Computed values

Q: What does DD-RSH-CAM give for substitutional Er on the Al site in ordered In₀.₅Al₀.₅P (P-4m2, #115)?
A: The Er–P nearest-neighbour bond length for charge 0 is 2.67 Å and the off-centre displacement of the Er atom at charge 0 is 0.01 Å.